Calculated properties

Calculations on the D019 Fe3Ge (10-10) surface with r2SCAN yield a work function Φ of 4.7 eV.